We ran scalar-relativistic r2SCAN on a single gas-phase pair of neutral He and Li atoms (lowest electronic state found, classical scattering, repulsive part of the potential, Li projectile on a stationary He target, lab-frame energy) (remark: not checked against measurements) and found that its nuclear stopping cross section (at 273 eV) is 58.7 eV Å², its nuclear stopping cross section (at 820 eV) is 52.3 eV Å² and its nuclear stopping cross section (at 2734 eV) is 36.8 eV Å².

When the gas-phase dissociative ionization e⁻ + Ir(MeCp)(CO) → Ir(CO)⁺ + MeCp + 2 e⁻ is calculated with r2SCAN-D4//ωB97X-D3(BJ) (remark: not checked against measurements; a ground state's spin is unsure), the thermochemical threshold energy at 0 K is 11.94 eV.

When a dangling bond on a Si atom back-bonded to three Si, near the interface between SiO2 and Si-strained Si0.75Ge0.25(001) (0.8 Å into the Si0.75Ge0.25 from interface 2, total charge -1, reaction: Si-H + H in a bond of the channel → bare Si + H2) is calculated with HISS (remark: one path at one site in one model; the bonds that change differ from those named; the reactants have a lower arrangement; the same calculation in HSE06 missed its lab check), the forward barrier is 1.08 eV.

When Ir on Ti's site in amorphous Ti42C17N41 (mean over sites) is calculated with r²SCAN (remark: not checked against measurements; a learned potential made the glass), the substitution energy (against bulk Ir and bulk Ti) is 4.15 eV.

When Pt(MeCp)(CH3)3 adsorbed on Si-terminated PtSi(011) (axes b < a < c) is calculated with detailed balance with unit sticking on r2SCAN+rVV10//rev-vdW-DF2 (remark: the same calculation in rev-vdW-DF2 missed its lab check on binding energies), the log10 of the desorption rate constant in s⁻¹ (200 °C) is 5.5, the log10 of the desorption rate constant in s⁻¹ (300 °C) is 7.7 and the log10 of the desorption rate constant in s⁻¹ (400 °C) is 9.2.

We ran HSE06 (partly with r2SCAN force constants) + T-matrix and Boltzmann transport on the P interstitial (P_i) in diamond-cubic Ge ([defect] = 1×10²⁰ cm⁻³, q = +1, ignoring scattering from mobile carriers) (remark: the same calculation in r2SCAN missed its lab check on dopants that give free carriers; from a small supercell, whose images affect the defect strongly) and found that its lattice thermal conductivity at 300 K (free paths limited by boundaries to 20 nm) is 6.39 W/(m K), its lattice thermal conductivity at 300 K (free paths limited by boundaries to 100 nm) is 10.9 W/(m K) and its lattice thermal conductivity at 300 K (free paths limited by boundaries to 1000 nm) is 14.5 W/(m K).

When a free-standing 0.68 nm thick (110) film of MoSi2 in I4/mmm (3 atomic layers, with 5.6 H atoms/nm² adsorbed in an ordered layer on the top face) is calculated with r²SCAN (remark: this method missed its lab check on elements' work functions), the work function (mean of the top and bottom faces) is 4.72 eV.

We ran r²SCAN on W on Hf's site in monoclinic HfO2 in P21/c (in its lowest form at each charge) (remark: the supercell may bias an open shell's anisotropy; not checked against measurements) and found that its slope of the formation energy with tensile biaxial strain in the (001) plane (charge +1, Fermi level at the valence band top) is 109 meV/% and its slope of the formation energy with tensile strain under uniaxial stress along [100] (charge +1, Fermi level at the valence band top) is 64 meV/%.

We ran r2SCAN+rVV10 on Mg/Nb co-substituted GaN in the layered hexagonal phase, kept flat, with cation-site fractions of 16.7% and 8.33%, respectively (no applied stress, one SQS realization with cell contents Ga36Mg8Nb4N48) and found that its volume per cation site is 22.57 Å³ and its c/a ratio is 1.349.

We ran PBEsol + Boltzmann transport with a constant mean free path on orthorhombic Sc-Pt compound Sc2Pt in Pnma (structure optimized with r2SCAN, axes chosen so that c > a > b) (remark: not checked against measurements) and found that its transverse orbital magnetoresistance Δρ/ρ (averaged over three axes, with field times mean free path at 100 T nm) is 2.5 %, its transverse orbital magnetoresistance Δρ/ρ (averaged over three axes, with field times mean free path at 1000 T nm) is 56 %, its longitudinal orbital magnetoresistance Δρ/ρ (averaged over three axes, with field times mean free path at 100 T nm) is 0.97 % and its longitudinal orbital magnetoresistance Δρ/ρ (averaged over three axes, with field times mean free path at 1000 T nm) is 17 %.

When Al/Sc-terminated Al3Sc(111) with adsorbed AlHCl is calculated with rev-vdW-DF2, the net Bader charge on the adsorbate is -0.38 e, the work function change on adsorption (one adsorbate per 1.16 nm²) is 0.45 eV and the highest harmonic wavenumber of the adsorbate is 1463 cm-1.

We ran transition-state theory on HSE06-D3(BJ)//r2SCAN+rVV10 on the reaction AlMe3 → AlMe2* + Me* (AlMe3 = trimethylaluminium) at a full inhibitor layer of aniline (bound by aniline + OH* → C6H6N* + H2O; 4.5 per nm²), less one molecule per cell, on a-Al2O3 (7.2 OH/nm²) (1.11 nm² periodic slab, gas held at 10 Pa) (remark: not checked against measurements; one patch of a glass that a learned potential made; the slab has a lower form; with estimated vibrations) and found that its log10 of the rate constant of the reaction from the adsorbed state in s⁻¹ (250 °C) is 4.3.

When the aqueous cleavage of the Si-Si bond of SiH3-SiH3 (a cluster model of silicon) by F⁻ with NH4⁺ (3 further explicit waters, etchant at 1 mol/L, its parts already together, a second alternative to the lowest path found, associative path) is calculated with PBE0-D3(BJ)/SMD//B3LYP-D4 (remark: this method missed its lab check), the Gibbs energy barrier at 25 °C (largest rise from the reactants or any minimum reached first) is 105.1 kJ/mol.

When the etch step (*O)2Si(OH)2 + H2O(g) → (*O)Si(OH)3 + *OH (H2O breaking the Si-O back bond, with a neighbouring group of the surface as the proton's relay) on low-quartz SiO2 (0001) surface covered with geminal silanols at 9.7 OH groups per nm² (A_cell = 1.44 nm²) is calculated with HSE06-D3(BJ)//r2SCAN+rVV10 with a ωB97M-V cluster correction (remark: r2SCAN+rVV10 missed its lab check on barriers; a higher saddle may lie on the way), the activation barrier (from the adsorbed state) is 2.13 eV, the transition-state energy (relative to the separated reactants) is 1.64 eV and the reverse barrier is 0.71 eV.

When the gas-phase reaction WF6 + SiF(OH)(OSiH3)2 → W(OSiF(OSiH3)2)F5 + HF (second reactant: a molecular model of a silanol beside a fluoride; surface modeled: silica) is calculated with ωB97M-V//ωB97X-D3(BJ) (remark: not checked against measurements), the reaction enthalpy at 298 K is -5.6 kJ/mol, the Gibbs energy of reaction at 100 °C and 1 bar is 9.2 kJ/mol, the Gibbs energy of reaction at 200 °C and 1 bar is 13.5 kJ/mol, the Gibbs energy of reaction at 300 °C and 1 bar is 17.8 kJ/mol and the Gibbs energy of reaction at 400 °C and 1 bar is 22.0 kJ/mol.

We ran r2SCAN ΔSCF on HSE06 geometries on a Zn atom (bonded to 4 O at 1.94 to 2.05 Å; 2.8 Å into the amorphous InGaZn4O7 from the interface) in a stack of bilayer of a-Al2O3 on top of a-InGaZn4O7 (remark: atoms' shifts narrowly missed their lab check; one small model of the interface) and found that its core-level Zn 2p binding-energy shift (relative to the mean line inside the amorphous InGaZn4O7) is 0.46 eV.

We ran r2SCAN + Landauer transport on S at the Σ13 (510)[001] symmetric tilt grain boundary in fcc Cu (substituting for Cu, 1.02 solute atoms per nm²) (remark: this method missed its lab check on pure metals' clean boundaries; may not be converged) and found that its specific resistance added to the clean boundary's is 0.122 fΩ m², its specific resistance is 0.235 fΩ m², its mean electron reflection probability is 20.9 % and its Landauer conductance per area is 0.8925 ×10¹⁵ S/m².

We ran r2SCAN+rVV10//rev-vdW-DF2 on the elementary step Mo(HF)NF4* → MoNF4* + HF* on the Mo/N termination of β-Mo2N(001) (remark: the same calculation in rev-vdW-DF2 missed its lab check; may include the slab's own magnetism) and found that its activation barrier from the adsorbed reactant is 0.37 eV.

When the gas-phase insertion AlH(CH3)2 + SiF2 → AlH(SiF2CH3)(CH3) is calculated with ωB97X-D3(BJ), the Al-C distance (reacting bond in the first reactant) is 1.95 Å, the Al-C Mayer bond order (reacting bond in the first reactant) is 1.06 and the Hirshfeld charge on the Al in the first reactant is 0.55 e.

We ran PBEsol at r2SCAN's lattice on interstitial C in monoclinic ZrO2 in P21/c (charge +4, C1 symmetry) (remark: the structure may be metastable in r2SCAN) and found that its mean distance from C to 3 O neighbours (for the defect's C) is 1.290 Å.

When a surface W atom (bonded to 10 W, and to Cl of the adsorbate; level with the adsorbate-free surface's top heavy atom; one of 8 alike) beside reacted Si(nPr)Cl3 (split into C3H7Si (on W) and 3 × Cl (on W)) on bare W(110) (coverage 0.88 per nm²) is calculated with r2SCAN on r2SCAN+rVV10 geometries (remark: other products may be lower), the Bader charge of W (ground state) is 0.15 e, the Bader charge of W (with the core hole, counting its charge) is -0.42 e and the range of the initial-state W 4f7/2 shifts over the like atoms (highest less lowest) is 0.12 eV.

When substitutional S at a top-layer Al site of the Al-terminated Al3Ta(110) surface is calculated with rev-vdW-DF2, the height of S above the clean surface's top atoms is -0.06 Å, the displacement of S from the lattice site is 0.07 Å, the distance from S to the nearest Al is 2.58 Å, the distance from S to the nearest Ta is 2.79 Å, the Bader charge of S is -1.30 e and the largest displacement of a host atom is 0.07 Å.

We ran r2SCAN+rVV10 on wurtzite ZnO with La on 4.17% of the cation sites and compensating vacancies on 2.08% of the cation sites (stress-free, one quasi-random Zn45La2O48 cell) (remark: the same calculation in HSE06 missed its lab check) and found that its calculated band gap (counting any defect levels) is 1.42 eV.

When the gas-phase dissociative ionization e⁻ + Ru(acac)(cod) → Ru(cod)⁺ + acac + 2 e⁻ (acac: acetylacetonato, cod: 1,5-cyclooctadiene) is calculated with PBE0-D3(BJ)//ωB97X-D3(BJ) (remark: not checked against measurements), the thermochemical threshold energy at 0 K is 10.21 eV.

When CH3NCH* on γ-TiAl(110) with Al termination is calculated with rev-vdW-DF2 (remark: this method missed its lab check), the formation energy (against CH4(g), NH3(g) and H2(g)) is 1.67 eV.

When the gas-to-solid reaction forming one TiSi2(s) from TiI4(g) and 4 SiH2Cl2(g), with 2 SiCl2(g), 4 HCl(g) and 4 HI(g) as by-products is calculated with r2SCAN+rVV10//rev-vdW-DF2 (remark: this method missed its lab check, putting depositions too far uphill), the electronic reaction energy is 9.56 eV, the reaction free energy with each gas at 1 bar (200 °C) is 6.10 eV, the reaction free energy with each gas at 1 bar (300 °C) is 5.46 eV and the reaction free energy with each gas at 1 bar (400 °C) is 4.81 eV.

We ran r2SCAN with half a core hole on an O atom (neighbours Zn at 1.93 Å (which has 4 O), In at 2.10 Å (6 O), Zn at 2.11 Å (5 O), In at 2.16 Å (5 O)) in InGaZnO4 in a low-density amorphous state at 5.24 g/cm³ (quenched, defect-free, sample ID 2, 1 eV broadening applied, energy calibrant: measured ZnO peak) (remark: not checked against measurements; a learned potential made the glass) and found that its peak cross-section of the O K-edge absorption (1st of 3 peaks) is 1.00 Mb, its peak cross-section of the O K-edge absorption (2nd of 3 peaks) is 1.06 Mb and its peak cross-section of the O K-edge absorption (3rd of 3 peaks) is 0.93 Mb.

We ran r2SCAN-D4/SMD//B3LYP-D4 on the aqueous reaction S(O)2(OH)(OOH) + Si(OH)(SiH3)3 → H2SO4 + Si(OH)(SiH3)2(OSiH3) (undissociated molecules at 1 mol/L in pure water, no explicit solvent) (remark: checked against only a few measurements) and found that its Gibbs energy of reaction at 25 °C is -518.2 kJ/mol.

We ran PBEsol + dilute-defect thermodynamics on a Si-site vacancy (V_Si) in orthorhombic ruthenium silicide (Ru2Si) in Pnma (remark: not checked against measurements) and found that its effective formation energy at low temperature (stoichiometric crystal) is 2.93 eV.

We ran ωB97M-V without VV10//ωB97X-D3(BJ) on gaseous Bi(OMe)2 (name: dimethoxobismuth) and found that its dipole moment is 1.30 D.

We ran rev-vdW-DF2//r2SCAN+rVV10 on AlCl3 adsorbed on bare Si0.5Ge0.5(100), with buckled dimers (p(2×2)) (coverage 0.82 per nm², intact) (remark: the same calculation in r2SCAN+rVV10 missed its lab check; one random arrangement of the alloy) and found that its adsorption energy (against half a free Al2Cl6 molecule) is -1.16 eV.

We ran PBE0-D3(BJ)//ωB97X-D3(BJ) on the gas-phase dissociative electron attachment e⁻ + GaMe2(Me-amd) → GaMe(Me-amd) + CH3⁻ (Me-amd: N,N'-dimethylacetamidinato) (remark: not checked against measurements) and found that its thermochemical threshold energy at 0 K is 3.28 eV.